DFT results

According to r2SCAN, Zr3RhIrAuZn3 (space group P-6, hexagonal) has a field gradient Vzz (Ir) of 36.6 ×10²¹ V/m², a field gradient's asymmetry (Ir) of 0.00, a quadrupole coupling size (Ir) of 723 MHz, a highest NQR line (Ir) of 361 MHz, a field gradient Vzz (Au) of 22.6 ×10²¹ V/m² and a field gradient's asymmetry (Au) of 0.00.

According to r2SCAN, Ti3WMn2 (space group P4/mmm, tetragonal) has a Neel temperature of 993 K, a mean field temperature of 1300 K, a Curie Weiss temperature of 1140 K, a magnon bandwidth of 514 meV, a fastest magnon speed of 32 km/s and a slowest magnon speed of 27 km/s.

According to DD-RSH-CAM, a missing antimony atom in ordered In0.25Al0.75Sb (space group P-43m, cubic) (remark: further charges may be stable) has a transition level above valence band (+1/-1) of 0.66 eV, a transition level below conduction band (+1/-1) of 0.88 eV, a transition level above valence band (-1/-3) of 1.43 eV and a transition level below conduction band (-1/-3) of 0.11 eV.

According to r2SCAN, Zr3IrPtAuZn3 (space group P-6, hexagonal) has a field gradient Vzz (Ir) of 39.5 ×10²¹ V/m² and a field gradient's asymmetry (Ir) of 0.00.

According to r2SCAN, LiPt2Al (space group I4/mmm, tetragonal) has a field gradient Vzz (Pt) of 16.5 ×10²¹ V/m² and a field gradient's asymmetry (Pt) of 0.00.

At the r2SCAN + spin-orbit coupling level, CoHf6N4 (space group Cmcm, orthorhombic) shows a magnetic anisotropy constant of 0.11 MJ/m³ and a magnetic anisotropy energy of 0.10 meV per magnetic atom.

At the r2SCAN level, the 197Au Mössbauer spectrum of Hf2Ni3Au (space group P4mm) shows a quadrupole splitting (Au) of -2.10 mm/s, a field gradient Vzz (Au) of -19.8 ×10²¹ V/m² and a field gradient's asymmetry (Au) of 0.00.

According to r2SCAN + spin-orbit coupling, CaNiRh2B (space group P4/mmm, tetragonal) has a magnetic anisotropy constant of 0.020 MJ/m³ and a magnetic anisotropy energy of 0.0086 meV per magnetic atom.

At the r2SCAN+rVV10 level, the 197Au Mössbauer resonance in CuAuF5 (space group C2/c, monoclinic) shows a quadrupole splitting (Au) of -2.76 mm/s, a field gradient Vzz (Au) of -25.6 ×10²¹ V/m² and a field gradient's asymmetry (Au) of 0.30.

At the r2SCAN level, the 197Au Mössbauer resonance in Sr2AuIn2 (space group C2/m, monoclinic) shows a quadrupole splitting (Au) of 1.87 mm/s, a field gradient Vzz (Au) of 17.3 ×10²¹ V/m² and a field gradient's asymmetry (Au) of 0.33.

According to r2SCAN+rVV10 shifted to the HSE06 gap, C36H30N4 (space group P-1, triclinic) has a refractive index at 589 nm of 2.15.

According to r2SCAN + spin-orbit coupling, holes in C2H6Ag2N12 (space group C2/c) (remark: The undoped crystal's own electrons and holes change the coefficient by 10 μV/K or more up to 10¹⁸ per cm³ at 600 K and up to 10¹⁹ at 900 K, and the second set's often at heavier doping and lower temperature too. Those values hang on the gap, and on giving electrons and holes the same relaxation time. r2SCAN usually makes a gap too narrow. HSE06 gives these bands a gap of 1.70 eV) has a highest power factor over relaxation time (300 K) of 5.0 ×10¹⁰ W/(m K² s), a highest power factor over relaxation time (600 K) of 9.7 ×10¹⁰ W/(m K² s) and a highest power factor over relaxation time (900 K) of 13 ×10¹⁰ W/(m K² s).

According to r2SCAN, Na2In2IrO6 (space group C2/m, monoclinic) has a field gradient Vzz (Ir) of -32.6 ×10²¹ V/m², a field gradient's asymmetry (Ir) of 0.44, a quadrupole coupling size (Ir) of 642 MHz and a highest NQR line (Ir) of 331 MHz.

At the r2SCAN + spin-orbit coupling level, p-type carriers in BiSb3Te6 (space group R3m, rhombohedral) (remark: The undoped crystal's own electrons and holes change the coefficient by 10 μV/K or more up to 10¹⁹ per cm³ at 300 K, up to 10¹⁹ at 600 K and up to 10²⁰ at 900 K, and the second set's often at heavier doping and lower temperature too. Those values hang on the gap, and on giving electrons and holes the same relaxation time. r2SCAN usually makes a gap too narrow. HSE06 gives these bands a gap of 0.13 eV) shows a Seebeck coefficient at 600 K (doping 1e+21 per cm³) of 46 μV/K.

At the r2SCAN + spin-orbit coupling level, Fr2LiMn3F12 (space group R-3, rhombohedral) shows an orbital moments (spins along c, Mn) of -0.003 μB.

According to r2SCAN, LaMgIrSi2 (space group I-4m2) has a field gradient's asymmetry (Si) of 0.92.